Simulation summary

We ran LDA on InGaAl2O6 in #146 (uniaxial [11-20] strain of -1.5%) and found that its calculated minimum direct band gap is 3.033 eV.
When Ga2S2Te in #109 is calculated with r2SCAN+D3(BJ), the calculated minimum direct band gap is 2.526 eV.